At the transition-state theory on HSE06-D3(BJ)//r2SCAN+rVV10 level, the reaction [C6H5O]* + MoCl5 → Cl* + [C6H5O]MoCl4 at a full inhibitor layer of phenol (bound by phenol + OH* → C6H5O* + H2O; 3.6 per nm²) on amorphous Al2O3 with 7.2 OH per nm² (1.11 nm² cell, gas at 10 Pa) (remark: not checked against measurements; from a constrained structure, not a true saddle; its electronic state is in doubt; one patch of a glass that a learned potential made; the constraint may raise the top; the products lie above the transition state; the slab has a lower form; with estimated vibrations) shows an activation energy for reaction out of the adsorbed state from the Arrhenius equation at 400 °C of 0.98 eV, a decadic logarithm of the rate coefficient in s⁻¹ for reaction out of the adsorbed state at 400 °C of 3.0 and a log10 of the reaction probability at 400 °C of -8.9. At the transition-state theory on ωB97M-V//r2SCAN+rVV10 level, the reaction O-H* + Hf(MeCp)2Me(OMe) → O-Hf(MeCp)2Me* + MeOH (Hf(MeCp)2Me(OMe) = methoxo(methyl)bis(methylcyclopentadienyl)hafnium) at a full inhibitor layer of (dimethylamino)trimethylsilane (bound by SiMe3(NMe2) + H* → SiC3H9* + C2H7N; 2.8 per nm²) on amorphous SiO2 with 4.1 OH per nm² (1.45 nm² cell, gas at 10 Pa) (remark: not checked against measurements; a higher saddle may lie on the way; one patch of a glass that a learned potential made; the slab has a lower form; with estimated vibrations) shows an activation energy for reaction out of the adsorbed state from the Arrhenius equation at 250 °C of 2.89 eV, a decadic logarithm of the rate coefficient in s⁻¹ for reaction out of the adsorbed state at 250 °C of -17.7 and a log10 of the reaction probability at 250 °C of -29.4. At the transition-state theory on r2SCAN+rVV10 level, the reaction Hf(NMe2)4 → C8H23HfN4* + H* (by C-H scission; Hf(NMe2)4 = tetrakis(dimethylamido)hafnium) at a full inhibitor layer of aniline (bound by aniline → C6H6N* + ½ H2; 1.9 per nm²) on clean Ru(0001) (cell footprint 1.57 nm², gas pressure set to 10 Pa) (remark: not checked against measurements; with estimated vibrations) shows an activation energy for reaction out of the adsorbed state from the Arrhenius equation at 250 °C of 0.37 eV, a lg(A/s⁻¹) for the forward reaction of the adsorbed reactant, T = 250 °C of 13.1, a decadic logarithm of the rate coefficient in s⁻¹ for reaction out of the adsorbed state at 250 °C of 9.6, a log10 of the backward rate constant (s⁻¹) at 250 °C of 9.2 and a log10 of the reaction probability at 250 °C of -2.1. According to transition-state theory on optB88-vdW//r2SCAN+rVV10, the reaction HfCp2Cl2 → C10H9Cl2Hf* + H* (by C-H scission; HfCp2Cl2 = dichlorobis(cyclopentadienyl)hafnium) at a full inhibitor layer of bis(dimethylamino)dimethylsilane (bound by SiMe2(NMe2)2 → SiC4H12N* + C2H6N*; 1.3 per nm²) on clean W(110) (cell footprint 1.48 nm², gas pressure set to 10 Pa) (remark: not checked against measurements; the inhibitors move aside, over an unknown barrier; with estimated vibrations) has an activation energy for reaction out of the adsorbed state from the Arrhenius equation at 250 °C of 1.32 eV, a decadic logarithm of the rate coefficient in s⁻¹ for reaction out of the adsorbed state at 250 °C of -0.8, a log10 of the backward rate constant (s⁻¹) at 250 °C of 4.1 and a log10 of the reaction probability at 250 °C of -14.4. At the transition-state theory on optB88-vdW//r2SCAN+rVV10 level, the reaction N-H* + MoCl5 → N-MoCl4* + HCl at a full inhibitor layer of CF3COOH (bound by CF3COOH + NH2* → C2O2F3* + NH3; 3.4 per nm²) on amorphous Si3N4 with 4.3×10¹⁴ cm⁻² NH2 and 4.3×10¹⁴ cm⁻² NH (cell footprint 1.16 nm², gas pressure set to 10 Pa) (remark: not checked against measurements; its edge-sharing tetrahedra may be unusually reactive; one patch of a glass that a learned potential made; the slab has a lower form; with estimated vibrations) shows an activation energy for reaction out of the adsorbed state from the Arrhenius equation at 400 °C of 2.08 eV, a decadic logarithm of the rate coefficient in s⁻¹ for reaction out of the adsorbed state at 400 °C of -4.9, a log10 of the backward rate constant (s⁻¹) at 400 °C of -1.1 and a log10 of the reaction probability at 400 °C of -16.3. According to transition-state theory on rev-vdW-DF2//r2SCAN+rVV10, the reaction [C4H9O3P]H* + RuO4 → [C4H9O3P]ORuO2(OH)* at a full inhibitor layer of butylphosphonic acid (bound by BuPO3H2 → PC4H10O3* + ½ H2; 5.4 per nm²) on clean Cu(111) (cell footprint 1.48 nm², gas pressure set to 10 Pa) (remark: not checked against measurements; the adsorbed precursor is ionized, so this holds only at about one per cell; with estimated vibrations) has an activation energy for reaction out of the adsorbed state from the Arrhenius equation at 250 °C of 0.94 eV and a decadic logarithm of the rate coefficient in s⁻¹ for reaction out of the adsorbed state at 250 °C of 2.5. According to transition-state theory on optB88-vdW//r2SCAN+rVV10, the reaction Si(OH)(OtBu)3 → C12H27O4Si* + H* (by O-H scission; Si(OH)(OtBu)3 = tris(tert-butoxy)(hydroxy)silane) on clean Mo(110) (cell footprint 1.12 nm², gas pressure set to 10 Pa) (remark: r2SCAN+rVV10 missed its lab check on sticking probabilities; crowded by its periodic images; the adsorbed molecule has a nearly broken bond; with estimated vibrations) has an activation energy for reaction out of the adsorbed state from the Arrhenius equation at 250 °C of 0.13 eV and a decadic logarithm of the rate coefficient in s⁻¹ for reaction out of the adsorbed state at 250 °C of 11.7. At the transition-state theory on rev-vdW-DF2//r2SCAN+rVV10 level, the reaction [C4H9S]* + HfCp(NMe2)3 → NMe2* + [C4H9S]Hf(C5H5)(NMe2)2 (HfCp(NMe2)3 = (cyclopentadienyl)tris(dimethylamido)hafnium) at a full inhibitor layer of butanethiol (bound by BuSH + OH* → C4H9S* + H2O; 3.3 per nm²) on amorphous HfO2 with 6.7×10¹⁴ OH/cm² (cell footprint 1.19 nm², gas pressure set to 10 Pa) (remark: not checked against measurements; from a constrained structure, not a true saddle; one patch of a glass that a learned potential made; with estimated vibrations) shows an activation energy for reaction out of the adsorbed state from the Arrhenius equation at 250 °C of 1.51 eV, a decadic logarithm of the rate coefficient in s⁻¹ for reaction out of the adsorbed state at 250 °C of -2.8, a log10 of the backward rate constant (s⁻¹) at 250 °C of 3.2 and a log10 of the reaction probability at 250 °C of -16.0. According to transition-state theory on r2SCAN+rVV10, the reaction OH* + BuPO3H2 → O2P(OH)Bu* + H2O (BuPO3H2 = butylphosphonic acid) on TiN(111) terminated by a full O overlayer where the next N plane would sit, with one H per three O (cell footprint 0.93 nm², gas pressure set to 10 Pa) (remark: this method missed its lab check on sticking probabilities; from a constrained structure, not a true saddle; with estimated vibrations) has an activation energy for reaction out of the adsorbed state from the Arrhenius equation at 250 °C of 2.46 eV, a lg(A/s⁻¹) for the forward reaction of the adsorbed reactant, T = 250 °C of 11.3, a decadic logarithm of the rate coefficient in s⁻¹ for reaction out of the adsorbed state at 250 °C of -12.5 and a log10 of the reaction probability at 250 °C of -16.7.